PBEsol+SOC gives Fe2Rh (Fd-3m, cubic) a mean density of states in a window of roughly ±0.2 eV centred on E_F of 1.426 states/eV per atom, a maximum spin magnetic moment on a single atom of 1.882 Bohr magnetons and a largest magnitude of the atomic orbital moment μ_L of 0.035 Bohr magnetons.

AM05 predicts that Ti4Zn (I4/mmm, tetragonal) (+2.4% biaxial strain in the (100) plane) has a mean density of states in a window of roughly ±0.2 eV centred on E_F of 1.187 states/eV per atom, an E(ε) − E(0) of 10.66 meV/atom and an average in-plane stress (σ_xx + σ_yy)/2 (tensile > 0) of 4.448 GPa.

GGA-PBEsol gives LuCu4Ga (Cmmm, orthorhombic) a mean density of states in a window of roughly ±0.2 eV centred on E_F of 0.458 states/eV per atom, a VRH shear modulus G of 57.31 GPa, a Young's modulus E in the Hill approximation of 149.7 GPa, an unscreened plasma energy averaged over polarisation directions of 6.510 eV, a (ρλ)_avg over directions of 8.845 10⁻¹⁶ Ω m² and a ν (Hill average) of 0.306.

r²SCAN predicts that Sc3Te (Cmcm, orthorhombic) (on the lattice of Sc3Se) has a mean density of states in a window of roughly ±0.2 eV centred on E_F of 0.972 states/eV per atom.

GGA-PBEsol gives Ba3La (Cmmm, orthorhombic) (on the lattice of Ba3Sr) a mean density of states in a window of roughly ±0.2 eV centred on E_F of 1.617 states/eV per atom and a mean Fermi velocity ⟨v_F⟩ of 2.131 10⁵ m/s.

HSE predicts that WTiC (P-3m1, trigonal) (on the lattice of WMoC) has a mean density of states in a window of roughly ±0.2 eV centred on E_F of 0.458 states/eV per atom.

HSE predicts that AlB2-type tantalum diboride has a mean density of states in a window of roughly ±0.2 eV centred on E_F of 0.279 states/eV per atom and a mean Fermi velocity ⟨v_F⟩ of 10.33 10⁵ m/s.

r²SCAN predicts that LaPtZn (P63/mmc, hexagonal) (remark: doubtful) has a mean density of states in a window of roughly ±0.2 eV centred on E_F of 0.612 states/eV per atom.